Computed values

MACE-MPA-0 (machine-learned potential) predicts that the (100) surface of ε-Ag3Sn (Pmmn) (4.9 Å film) has a surface energy of 0.55 J/m^2.

PW91 predicts that the (11-20) surface plane of Pb4SnSe4Te (R3m, No. 160) (t_film = 4.3 Å) (remark: doubtful: it includes the strain energy of another functional's geometry) has a surface energy of 0.18 J/m^2.

PET-MAD-S 1.6 (machine-learned potential) predicts that the (11-20) surface plane of barium silicide (P6/mmm, No. 191) (t_film = 4.1 Å) has a surface energy of 0.56 J/m^2.

SCAN predicts that the (11-20) surface of Mg2CdZnO4 (P3m1) (5.1 Å film) (remark: doubtful: it includes the strain energy of another functional's geometry) has a surface energy of 1.20 J/m^2.

DFT-PBEsol predicts that the (010) surface of CoNiGe2 (Pmn21) (10.5 Å film) has a surface energy of 2.44 J/m^2.

SevenNet-0 (machine-learned potential) gives the (100) surface of C49 TiSi2 (Cmcm) (8.9 Å film) a surface energy of 1.51 J/m^2.

WC predicts that the (010) surface plane of InGa3As3Sb (Cm, No. 8) (t_film = 8.3 Å) (remark: doubtful: it includes the strain energy of another functional's geometry) has a surface energy of 0.54 J/m^2.

PET-OMAD-S (machine-learned potential) predicts that the (110) surface of zinc-blende ZnS (F-43m) (15.4 Å film) has a surface energy of 0.51 J/m^2.

DFT-PBEsol gives the (0001) surface plane of trigonal tellurium (t_film = 5.9 Å) (remark: doubtful: it includes the strain energy of another functional's geometry) a surface energy of 0.26 J/m^2.

DFT-PBE predicts that the (111) surface plane of L12-ordered Fe3Pt (t_film = 4.2 Å) (remark: doubtful: it includes the strain energy of another functional's geometry) has a surface energy of 1.86 J/m^2.

In the lab, Pd (fcc, Fm-3m) shows a mean surface energy of 2.1 J/m². EAM (force field) gives the (111) surface plane of palladium (t_film = 17.9 Å) a surface energy of 1.51 J/m^2.

MACE-MPA-0 (machine-learned potential) gives the (100) surface plane of dimanganese antimonide (P4/nmm, No. 129) (t_film = 9.7 Å) (remark: not the ground state) a surface energy of 1.04 J/m^2.

DFT-PBEsol gives the (001) surface plane of Sc2TaNbO8 (Immm, No. 71) (t_film = 10.3 Å) a surface energy of 0.56 J/m^2.

MACE-MPA-0 (machine-learned potential) predicts that the (001) surface plane of delta-hafnium(III) nitride (t_film = 9.0 Å) has a surface energy of 1.36 J/m^2.

DFT-PBEsol gives the (11-20) surface plane of Cd2HgSeTe2 (P3m1, No. 156) (t_film = 6.7 Å) a surface energy of 0.26 J/m^2.

Tersoff (force field) gives the (11-20) surface plane of Si3C (P3m1, No. 156) (t_film = 6.7 Å) a surface energy of 0.91 J/m^2.